Crystal & Symmetry & Method & Computed minimum direct band gap [eV] \\
\hline
Li4CdN2 & R-3m & MS1 & 1.773 \\